First-principles data

Crystal  Space group  Functional  Electronic DOS in a window of about ±0.2 eV centered on the Fermi energy [states/eV per atom]
WMo$_2$C$_3$  Amm2, orthorhombic  LDA  0.194